{"compound": "ordered Hf0.5Zr0.5O2", "space_group": "Pc, No. 7", "system": "substitutional La impurity at the Zr site, polar orthorhombic phase, Hf and Zr in alternate (001) planes, charge 0, spin 1/2, about C1 symmetry, nucleus: O with 1 O at 2.08 Å, 2 Hf at 2.19 to 2.34 Å and 2 Zr at 2.21 to 2.27 Å, 2.08 Å from the atom with the most spin", "method": "PBEsol on HSE06 geometries", "remark": "a lower, rearranged state exists", "¹⁷O A_iso [MHz]": -49.7, "¹⁷O dipolar hyperfine coupling T (A∥ = a_iso + 2T) [MHz]": -56.6, "¹⁷O quadrupole coupling constant [MHz]": -5.32, "local spin population from Voronoi analysis [electrons]": 0.358}
{"compound": "monoclinic ZrO2", "system": "H interstitial neighboring a H interstitial, charge +1, spin 1/2, about C1 symmetry, nucleus: O with 4 Zr at 2.14 to 2.29 Å, 2.14 Å from the atom with the most spin", "method": "HSE", "remark": "this charge is never the stable one", "¹⁷O A_iso [MHz]": 1.28, "¹⁷O dipolar hyperfine coupling T (A∥ = a_iso + 2T) [MHz]": -6.37, "¹⁷O quadrupole coupling constant [MHz]": -0.38, "electric field gradient asymmetry parameter": 0.75, "local spin population from Voronoi analysis [electrons]": 0.072, "site-projected net spin of p character (PAW sphere) [electrons]": 0.015}